First-principles data

At the MACE-MPA-0 (machine-learned potential) level, SnSi3CGe3 (space group R3m) shows a bulk modulus B of 79 GPa.

At the PET-OMat-S (machine-learned potential) level, Al5PAs2Sb2 (space group Imm2) shows a bulk modulus B of 61 GPa.

According to DFT (PBEsol), Ge3Si11 (space group R3m) has a bulk modulus B of 89 GPa.

At the HISS level, Mg4STe2Se (space group Pm) shows a bulk modulus B of 45 GPa.

According to MACE-MPA-0 (machine-learned potential), BiCa4TeSBr (space group I-4m2) has a bulk modulus B of 36 GPa.

At the DFT (PBEsol) level, HgSc2SeTe3 (space group P1) shows a bulk modulus B of 20 GPa.

According to MACE-MPA-0 (machine-learned potential), Ag3TiSe4 (space group P-43m) has a bulk modulus B of 15 GPa.

At the PET-OMat-S (machine-learned potential) level, FeCo3Mn4 (space group Im-3m) shows a bulk modulus B of 153 GPa.

According to DFT (r2SCAN), zinc-blende CdTe (space group F-43m) (at 1 GPa) has a bulk modulus B of 45 GPa. When CdTe (cubic ZnS type, F-43m) at ambient pressure is measured, the bulk modulus is 42 GPa (mean cation polyhedral modulus, equals crystal's by symmetry).

According to MACE-MPA-0 (machine-learned potential), Ta2ZrSiC2 (space group P63mc) has a bulk modulus B of 233 GPa.

At the hybrid DFT (HSE06) level, Mg2YAg (space group F-43m) shows a bulk modulus B of 51 GPa.

At the DFT (PBEsol) level, GaAlIn2B2N6 (space group P1) shows a bulk modulus B of 164 GPa.